Crystal  Method  TS Mo···C distance (bond cleavage) [Å]  Magnitude of the imaginary frequency at the transition state in the rigid-slab approximation [cm⁻¹]  q_Bader(ads) at the TS [e]  Change in forward activation energy on including zero-point energy [eV]
reaction MoH2(cyclo[C(CH2CH2)CHCHCHCH])(EtCp)* → MoH2(EtCp)* + cyclo[C(CH2CH2)CHCHCHCH]* on Mo(110)  rev-vdW-DF2  2.93  107  -1.85  -0.08